DFT results

HSE06 gives the (110) surface of Ba3O2 (space group I41md) (8.2 Å film) a workfunction of 1.89 eV.
r2SCAN gives the RuPdGa2 (1 1 0) surface (space group Fm-3m, no. 225) (film 10.7 angstroms in thickness) a workfunction of 4.85 eV.
PBEsol predicts that a neutral I vacancy in a sheet of Ca2MnI6 (36-atom cell) has a workfunction of 3.67 eV.
OFR2 gives the hcp calcium metal (0001) surface (film 12.8 angstroms in thickness) a workfunction of 3.12 eV. Experimentally, Ca (Fm-3m) has a work function of 2.8 eV (polycrystal).
r2SCAN+SOC predicts that the V9Mo2 (1 1 0) surface (space group C2/m, no. 12) (film 7.9 angstroms in thickness) has a workfunction of 4.09 eV.
v2-sregTM gives the PdHg (0 0 1) surface (space group P2_13, no. 198) (film 10.4 angstroms in thickness) a workfunction of 4.62 eV.
optPBE-vdW gives the (100) surface of Ir2Co (space group C2/m) (9.3 Å film) a workfunction of 5.35 eV.
PBEsol predicts that the PtNi4Cu4 (1 0 0) surface (space group I4/mmm, no. 139) (film 11.4 angstroms in thickness) (remark: doubtful: a missing or small moment may come from starting with too little spin, or none) has a workfunction of 4.59 eV.
HSE06 predicts that a slab cut parallel to the (100) plane of Ag4Al3 (roughly 11 Å in thickness, a {211} face of the cubic parent, outermost silver substituted with copper) has a workfunction of 4.42 eV.
PBEsol predicts that the Y8FeGa2 (1 1 0) surface (space group C2/m, no. 12) (film 9.5 angstroms in thickness) has a workfunction of 3.23 eV.
LDA gives the RhAg2Zn5 (1 0 0) surface (space group I4/mmm, no. 139) (film 9.8 angstroms in thickness) a workfunction of 4.36 eV.
MGGAC gives the SrRuRhSi2 (1 0 0) surface (space group I-4m2, no. 119) (film 4.2 angstroms in thickness) a workfunction of 3.80 eV.
r2SCAN predicts that a neutral platinum-on-vanadium antisite defect in a sheet of PtV2Te6 (27-site supercell) (remark: doubtful) has a workfunction of 4.98 eV.
HISS gives the La2Y4Sn3O2 (1 0 1) surface (space group I4/mmm, no. 139) (film 9.1 angstroms in thickness) a workfunction of 2.61 eV.
HSE06 gives a slab cut parallel to the (11-20) plane of SrCaRhGa (~11 Å thick, indexed on the ordered crystal's axes, outermost Ga replaced by Sn) (remark: doubtful: this k-mesh is coarse for a metal) a workfunction of 3.36 eV.
PBEsol gives the (100) surface of Sr2SnSb2 (space group P4/mbm) (16.4 Å film) a workfunction of 3.00 eV.
PBEsol predicts that the Zr2Ti2CrN5 (1 1 0) surface (space group I4/mmm, no. 139) (film 4.4 angstroms in thickness) (remark: doubtful: the cell isn't fully relaxed) has a workfunction of 2.59 eV.
PBEsol gives the La3Co3Bi (0001) surface (space group P6_3/m, no. 176) (film 4.2 angstroms in thickness) a workfunction of 2.80 eV.
r2SCAN+D3(BJ) predicts that a two-dimensional crystal of IrSnSe4 (space group C2/m, no. 12) (1 monolayer) has a workfunction of 5.97 eV.
rev-vdW-DF2 predicts that the TiAuAl (11-20) surface (space group P-6m2, no. 187) (film 10.9 angstroms in thickness) has a workfunction of 4.82 eV.
MS-PBEl gives the CoPt3 (1 1 0) surface (space group P4/mmm, no. 123) (film 7.7 angstroms in thickness) a workfunction of 5.25 eV.
rev-vdW-DF2 gives the MgPt8 (1 1 0) surface (space group I4/mmm, no. 139) (film 17.6 angstroms in thickness) a workfunction of 5.76 eV.
v2-sregTM gives a slab cut parallel to the (001) plane of Nb2Cu (roughly 9 Å in thickness, outermost Nb sites occupied by Zr) a workfunction of 4.01 eV.
LDA gives the (110) surface of BaMg3 (space group Fm-3m) (22.0 Å film) a workfunction of 2.76 eV.
PBEsol gives the (110) surface of Hf5Fe4Zn (space group P4/mmm) (4.4 Å film) a workfunction of 4.05 eV.
HISS+SOC predicts that the PdAu2Sn2Sb2 (1 1 0) surface (space group C2/m, no. 12) (film 7.9 angstroms in thickness) has a workfunction of 4.60 eV.
r2SCAN predicts that the Pt3Ni5 (1 1 0) surface (space group P4/mmm, no. 123) (film 7.5 angstroms in thickness) (remark: doubtful) has a workfunction of 5.14 eV.
LDA+SOC predicts that the (100) surface of Co2PtNi (space group I4/mmm) (3.6 Å film) has a workfunction of 5.30 eV.
PBEsol gives the ScTa4Fe5 (1 1 0) surface (space group P4/mmm, no. 123) (film 4.3 angstroms in thickness) a workfunction of 4.31 eV.
r2SCAN gives the Pd2Cu2Sn (1 1 0) surface (space group C2/m, no. 12) (film 10.1 angstroms in thickness) a workfunction of 4.38 eV.
HSE06 gives the MnFe3Co (0 1 0) surface (space group Cm, no. 8) (film 7.9 angstroms in thickness) (remark: doubtful) a workfunction of 4.82 eV.
PBEsol gives the VW (1 0 0) surface (space group P4/nmm, no. 129) (film 9.2 angstroms in thickness) a workfunction of 4.16 eV.